{"formula": "orthorhombic Ca₄TlPbN₂ (calcium thallium lead nitride)", "sg": "Amm2", "xc": "DFT (r2SCAN)", "⟨q_Bader⟩(Ca) [e]": 1.38, "⟨q_Bader⟩(Tl) [e]": -0.68, "⟨q_Bader⟩(Pb) [e]": -0.83, "⟨q_Bader⟩(N) [e]": -2.00}
{"formula": "tetragonal Sc-Mn-Ga compound Sc₂MnGa₅", "sg": "I4/mmm", "xc": "DFT (r2SCAN)", "⟨q_Bader⟩(Sc) [e]": 1.40, "⟨q_Bader⟩(Mn) [e]": 0.14, "⟨q_Bader⟩(Ga) [e]": -0.59}
{"formula": "tetragonal Y-Zr compound YZr₈", "sg": "I4/mmm", "xc": "DFT (r2SCAN)", "⟨q_Bader⟩(Y) [e]": 1.00, "⟨q_Bader⟩(Zr) [e]": -0.12}
{"formula": "monoclinic CsRh₂F₇ (cesium rhodium fluoride)", "sg": "C2/c", "xc": "DFT (r2SCAN)", "⟨q_Bader⟩(Cs) [e]": 0.95, "⟨q_Bader⟩(Rh) [e]": 1.68, "⟨q_Bader⟩(F) [e]": -0.62}
{"formula": "Hf3Rh2Zn3", "sg": "P-62m", "xc": "DFT (r2SCAN)", "⟨q_Bader⟩(Hf) [e]": 1.58, "⟨q_Bader⟩(Rh) [e]": -1.73, "⟨q_Bader⟩(Zn) [e]": -0.42}
{"formula": "orthorhombic CeThTiN₄ (cerium thorium titanium nitride)", "sg": "Cmcm", "xc": "DFT (r2SCAN)", "⟨q_Bader⟩(Ce) [e]": 2.03, "⟨q_Bader⟩(Th) [e]": 2.45, "⟨q_Bader⟩(Ti) [e]": 2.06, "⟨q_Bader⟩(N) [e]": -1.64}
{"formula": "Ta3CoAl2C", "sg": "Fd-3m", "xc": "DFT (r2SCAN)", "⟨q_Bader⟩(Ta) [e]": 0.98, "⟨q_Bader⟩(Co) [e]": -2.90, "⟨q_Bader⟩(Al) [e]": 1.03, "⟨q_Bader⟩(C) [e]": -2.11}
{"formula": "tetragonal La₂NiCu₃Ge₄ (lanthanum nickel copper germanide)", "sg": "P4̄m2", "xc": "DFT (r2SCAN)", "⟨q_Bader⟩(La) [e]": 1.54, "⟨q_Bader⟩(Ni) [e]": -0.35, "⟨q_Bader⟩(Cu) [e]": -0.29, "⟨q_Bader⟩(Ge) [e]": -0.47}
{"formula": "monoclinic Ca₂PtGe₃ (calcium platinum germanide)", "sg": "Cm", "xc": "DFT (r2SCAN)", "⟨q_Bader⟩(Ca) [e]": 1.37, "⟨q_Bader⟩(Pt) [e]": -1.41, "⟨q_Bader⟩(Ge) [e]": -0.44}
{"formula": "orthorhombic titanium nitride fluoride", "sg": "Pmmn", "xc": "r2SCAN+rVV10", "⟨q_Bader⟩(Ti) [e]": 2.20, "⟨q_Bader⟩(N) [e]": -1.47, "⟨q_Bader⟩(F) [e]": -0.74}
{"formula": "monoclinic CsKS₂SeTi", "sg": "C2/m", "xc": "r2SCAN+rVV10", "⟨q_Bader⟩(Cs) [e]": 0.81, "⟨q_Bader⟩(K) [e]": 0.83, "⟨q_Bader⟩(Ti) [e]": 1.76, "⟨q_Bader⟩(Se) [e]": -1.12, "⟨q_Bader⟩(S) [e]": -1.14}
{"formula": "orthorhombic Rb₂TlAgBr₄ (rubidium thallium silver bromide)", "sg": "Cmcm", "xc": "r2SCAN+rVV10", "⟨q_Bader⟩(Rb) [e]": 0.83, "⟨q_Bader⟩(Tl) [e]": 0.72, "⟨q_Bader⟩(Ag) [e]": 0.44, "⟨q_Bader⟩(Br) [e]": -0.70}
{"formula": "monoclinic Mg-Ru compound Mg₅Ru", "sg": "C2/m", "xc": "DFT (r2SCAN)", "⟨q_Bader⟩(Mg) [e]": 1.11, "⟨q_Bader⟩(Ru) [e]": -5.56}
{"formula": "orthorhombic Y-V-Fe compound YVFe₁₁", "sg": "Imm2", "xc": "DFT (r2SCAN)", "⟨q_Bader⟩(Y) [e]": 1.67, "⟨q_Bader⟩(V) [e]": 0.84, "⟨q_Bader⟩(Fe) [e]": -0.23}
{"formula": "AgTeSe2", "sg": "I4mm", "xc": "DFT (r2SCAN)", "⟨q_Bader⟩(Ag) [e]": 0.39, "⟨q_Bader⟩(Te) [e]": 0.40, "⟨q_Bader⟩(Se) [e]": -0.39}
{"formula": "rhombohedral Mg-Al-Sn compound Mg₂Al₃Sn", "sg": "R3̄m", "xc": "DFT (r2SCAN)", "⟨q_Bader⟩(Mg) [e]": 1.50, "⟨q_Bader⟩(Al) [e]": -0.38, "⟨q_Bader⟩(Sn) [e]": -1.86}